With the study of a magnetic slab (r²SCAN), we obtain for Mn3Co4Ge (I4/mmm) a rise of the most magnetic element's moment at the face of 0.47 μB.
With the study of a magnetic slab (r²SCAN), we obtain for Co₃Mn₂Si (Cmmm) a rise of the most magnetic element's moment at the face of 0.45 μB.